DFT results

[SG4] monoclinic Sn3In3Ni4 (P2/c), superlattice, 2/2 stacking: computed electronic band gap = 0.00 eV
[MACE-MPA-0 (machine-learned potential)] tetragonal ZnNi2Fe2Ta (P-4m2), superlattice, 2/2 stacking: bulk modulus K = 179 GPa
[TM] Ti2PSe2, ultrathin sheet: density of states within about 0.2 eV of the Fermi energy = 0.395 states/eV per atom
[PBEsol] rhombohedral ScRbS2 (R3m): formation energy = -1.77 eV per atom
[HSE06] ScSeF (P4/nmm): computed electronic band gap = 1.31 eV
[HSE06] orthorhombic ordered Sn0.5Si0.5O2 (Cmmm): computed electronic band gap = 4.24 eV
[HSE06] trigonal AgCuBa2Sb2 (P-3m1), superlattice, 2/2 stacking: mean atomic volume = 30.8 Å³ per atom
[PBEsol] hexagonal AlPdMg2 (P6_3/mmc): density of states within about 0.4 eV of the Fermi energy = 0.317 states/eV per atom
[HSE06] AlNbO4 (Fd-3m): formation energy = -2.79 eV per atom
[LDA] Ag4PtAu (P-3m1), 1 + 1 superlattice: density of states within about 0.4 eV of the Fermi energy = 0.304 states/eV per atom
[SevenNet-0 (machine-learned potential)] hexagonal Y2O3 (P-3m1): formation energy = -3.52 eV per atom; vs experiment: Y2O3 (Ia-3): formation enthalpy -1900 kJ/mol, or -3.9 eV/atom (298 K)
[Stillinger-Weber (force field)] tetragonal Zn4S2SeTe (I-4): mean atomic volume = 22.8 Å³ per atom
[r2SCAN] tetragonal GaAlPtNiZr8 (P422), superlattice, 1/1 stacking: density of states within about 0.4 eV of the Fermi energy = 1.170 states/eV per atom
[r2SCAN] Pt2B (Pnnm): bulk modulus K = 241 GPa
[HSE06] rhombohedral HgAsP (R3m) (remark: doubtful): computed electronic band gap = 0.46 eV
[r2SCAN] CoSe, sheet, two layers, turned 180°, Se over Se: density of states within about 0.2 eV of the Fermi energy = 0.914 states/eV per atom